Simulation summary

r2SCAN meta-GGA predicts that the (11-20) surface of CdAlAsSe [R3m] (6.2 Å film) has a calculated Eg (direct) of 1.420 eV.
HISS predicts that Br substituting for Te in ZrTe2 [C2/m] (1 in 24) has a density of states within about 0.4 eV of the Fermi energy of 0.195 states/eV per atom.
SOGGA11 predicts that TaV3Co2 [Fmm2] has a mean atomic volume of 14.0 Å3/atom.
r²SCAN+SOC gives the (100) surface of SnTi₃C [#127] (11.8 Å film) an E_surf of 2.07 J m-2.
r²SCAN+SOC gives the (11-20) surface of YCu2As2 [P-3m1] (8.1 Å film) a density of states within about 0.2 eV of the Fermi energy of 0.467 states/eV per atom.
HSEsol gives a neutral B interstitial in FeAl2B2 [P4/mbm] (40-atom cell) a density of states within about 0.4 eV of the Fermi energy of 0.140 states/eV per atom, a spin polarization P close to the Fermi level of -7.08 %, a total spin moment ms of the cell of 6.75 Bohr magnetons and a max. atomic spin moment ms of 1.438 Bohr magnetons.
r2SCAN meta-GGA gives In₄N₂PSb [#38] a density of states within about 0.4 eV of the Fermi energy of 0.160 states/eV per atom.
DFT (PBEsol) predicts that Se_S in KRbS [#62] (1 in 8) has a calculated widest band gap in the vicinity of the Fermi level of 2.244 eV and a calculated E_gap (HOMO-LUMO) of 2.244 eV.
r²SCAN+D3(BJ) gives BiCaO₂I [#107] a calculated VBM–CBM gap of 2.55 eV.
MGGAC predicts that OsRu₂P₁₂ [#1] (remark: doubtful) has a reciprocal of the direction-averaged inverse hole effective mass of 0.707 m₀.
HSE06 hybrid DFT predicts that a neutral P-on-Ga antisite (site 1 of 3) in In4Ga3P3As4 [Cm] (42-atom cell) has a calculated widest band gap in the vicinity of the Fermi level of 0.435 eV, a calculated E_gap (HOMO-LUMO) of 0.435 eV, a total spin moment ms of the cell of 0.000 Bohr magnetons and a max. atomic spin moment ms of 0.000 Bohr magnetons.
r²SCAN+SOC predicts that La₂AsTe [#123] has a calculated VBM–CBM gap of 0.00 eV.
HSE06 hybrid DFT gives Se_P in Al₈PAs₇ [#146] (1 in 4) a calculated widest band gap in the vicinity of the Fermi level of 0.976 eV and a calculated E_gap (HOMO-LUMO) of 0.000 eV.
DFT (PBEsol) predicts that Pd_Ni in Al₄CuNiCo₂ [#99] (1 in 4) has a density of states within about 0.4 eV of the Fermi energy of 0.395 states/eV per atom, a spin polarization P close to the Fermi level of 0.15 %, a total spin moment ms of the cell of 0.251 Bohr magnetons and a max. atomic spin moment ms of 0.301 Bohr magnetons.
SevenNet-0 (machine-learned potential) predicts that Cu₈CaAs₄ [#87] has a mean atomic volume of 15.9 Å3/atom.
DFT (PBEsol) predicts that Cu_Mg in AuMgCa₄ [#216] (1 in 4) has a substitution energy of 0.63 eV.
WC predicts that the (100) surface of SnHgTl₂Te₄ [#121] (12.6 Å film) has a CBM depth below vacuum of 4.57 eV.
r2SCAN meta-GGA gives substitutional vanadium on the Hf site in Al₂Ti₃Hf [#164] (1 in 6) a substitution energy of 0.57 eV.
BEEF-vdW predicts that Au_Ni in NiRu₂W [#123] (1 in 8) has a density of states within about 0.4 eV of the Fermi energy of 0.754 states/eV per atom.
sX-LDA gives the (001) surface of RhSbS [#198] (12.0 Å film) an ionization energy of 5.38 eV.
MN15-L gives Ag_Pt in Au₈Pt₄La [#139] (25% Ag) a density of states within about 0.4 eV of the Fermi energy of 0.303 states/eV per atom.
DFT (PBEsol) gives Re substituting for Mo (site 6 of 7) in Nb3Mo13 [Amm2] (1 in 26) a substitution energy of -0.03 eV.
SCAN+rVV10 predicts that a (100) film of Ca3Mg2Al7 (about 14 Å thick (on the ordered crystal's own axes), with Cd for the outermost Al) (remark: doubtful: a label or description may not fit the structure that was computed) has a density of states within about 0.2 eV of the Fermi energy of 0.449 states/eV per atom.
DFT (PBEsol) gives Ca2ZrPbO6 [R3] a mean atomic volume of 13.5 Å3/atom.